| formula | symmetry | case | method | remark | result |
|---|---|---|---|---|---|
| YScIn₂N₄ | Pmm2, orthorhombic | +1.6% uniaxial deformation along [100], cell otherwise fixed | optB88-vdW | - | directionally averaged hole effective mass (harmonic mean) 0.723 mₑ; strain energy per atom 3.379 meV per atom; uniaxial stress σ (positive in tension) 5.051 GPa |
| MgGeO₃ | I4/mcm, tetragonal | under an applied pressure of 10 GPa | PBE | doubtful | directionally averaged hole effective mass (harmonic mean) 2.025 mₑ |
| ordered MgSe₀.₂₅Te₀.₇₅ | P3m1, trigonal | - | SCAN | - | directionally averaged hole effective mass (harmonic mean) 0.563 mₑ |
| SrSnBr₄ | P4/nmm, tetragonal | - | LDA | - | directionally averaged hole effective mass (harmonic mean) 0.958 mₑ |